We ran SevenNet-0 (machine-learned potential) on Hf(Cr) in Ta2CrC3 (tantalum chromium carbide) (space group P-3m1) (substituted fraction x = 1/8) and found that its substitution energy is -1.94 eV.

When Sn(Sb) (site 1 of 3) in Ca2TiPd3Sb4 (calcium titanium palladium antimonide) (space group C222) (substituted fraction x = 1/12) is calculated with PBEsol, the lattice constant a is 6.179 Å, the lattice constant b is 6.232 Å, the lattice constant c is 11.56 Å, the mean distance from the doped site to its 4 nearest neighbours is 2.710 Å and the change in volume per atom is -0.366 %.